Calculated properties

r2SCAN, with a core hole run on CsAu3 [I4122, tetragonal], element: Au finished: mean Au 4f7/2 core-level binding energy from core-hole calculations = 83.97 eV, range of Au 4f7/2 core-level binding energies across sites = 0.01 eV